Simulation summary

hexagonal Hf6Nb2Mn11 [P-6m2] / r2SCAN meta-GGA (remark: the magnetic order is undecided) / net magnetic moment μ: 0.11 μB/atom
tetragonal Ba2OTe [P4/nmm] / r2SCAN+rVV10 / net magnetic moment μ: 0.00 μB/atom